Calculated properties

manganese occupying ruthenium sites at a Σ7 (321)/[$\bar{1}$11] symmetrical tilt boundary in RuAl with the CsCl structure (3.0 solute atoms per nm²) was studied in r²SCAN, where its shortest Mn-Al distance equals 2.51 Å, its shortest Mn-Ru distance equals 2.66 Å, its Bader charge of the Mn solute equals -0.25 e, its expansion normal to the boundary, relative to the clean one equals 0.00 Å and its magnetic moment of the Mn solute equals 3.33 μB.